First-principles data

Crystal	Symmetry	Method	Calculated band gap [eV]
Sc12Co6Sb	Im-3	DFT (r2SCAN)	0.0
Ni2VO3(PO4)	Cm	hybrid DFT (HSE06)	3.7